DFT results

compound; symmetry; functional; result
L12 ytterbium trialuminide; -; DFT (r2SCAN); states at Fermi level with spin-orbit coupling 0.72 per eV per atom
CoNi2Pt; Pmm2; DFT (r2SCAN); "states at Fermi level with spin-orbit coupling 1.03 per eV per atom; cohesive energy with spin-orbit coupling 4.78 eV/atom"